HSE06 ΔSCF on r²SCAN+rVV10 geometries run on fluorinated m-ZrO₂(1̄11) slab with 18.0 F atoms per nm² of surface, surface F atom (bonded to 3 Zr; 1.5 Å below the surface's top heavy atom; one of 3 alike) (remark: its lab check passed, but had no case like this; the surface is metastable, as it has a lower form) finished: F 1s binding energy (referenced to the vacuum level, calibrated to one measured line) = 693.58 eV